DFT results

MnP-type NiSi with Cu substituted on Si sites at the (011) twin boundary (X_Si substitutional at the GB, distance to GB plane 0.9 Å, one X atom per 0.66 nm²) was studied in DFT-r2SCAN (remark: not checked against measurements), where its segregation energy from a substitutional site in bulk NiSi (negative if bound) equals 0.12 eV.